Computed values

## RhVOF$_4$ (P-1)
r2SCAN+U results
site magnetic moment (max.): 1.45 μ_B
magnetic polarization J: 0.00 T
spin polarization ratio at the Fermi energy (absolute value): 0.00 %
lowest energy among non-FM spin configurations, referenced to FM: -9 meV per magnetic atom

## anti-PbO-type CoSe
r2SCAN+rVV10 results
site magnetic moment (max.): 1.62 μ_B
magnetic polarization J: 0.00 T
spin polarization ratio at the Fermi energy (absolute value): 0.00 %
lowest energy among non-FM spin configurations, referenced to FM: -55 meV per magnetic atom

## BiNbSb$_2$Te$_6$ (P31m)
r2SCAN+rVV10 results
remark: the magnetic order is undecided
site magnetic moment (max.): 0.49 μ_B
magnetic polarization J: 0.02 T
spin polarization ratio at the Fermi energy (absolute value): 6 %
lowest energy among non-FM spin configurations, referenced to FM: 0.0 meV per magnetic atom

## Ga$_3$MoO$_6$ (R-3)
r2SCAN+U results
site magnetic moment (max.): 1.67 μ_B
magnetic polarization J: 0.00 T
lowest energy among non-FM spin configurations, referenced to FM: -422 meV per magnetic atom